At the DFT-PBE level, the (11-20) surface of CuPt-ordered Ga2PAs [R3m] (4.0 Å film) shows an ionization potential of 5.4 eV.